Computed values

According to rev-vdW-DF2, the reaction Al(iPr-amd)* → Al* + iPr-amd* on Al-terminated NiAl(100) (iPr-amd: N,N'-diisopropylacetamidinate) has a d(Al–N) at the transition state for the bond being cleaved of 2.34 angstrom, a modulus of the imaginary harmonic frequency of the transition structure on a rigid slab of 13 1/cm and a zero-point energy contribution to the forward activation barrier of 0.03 eV.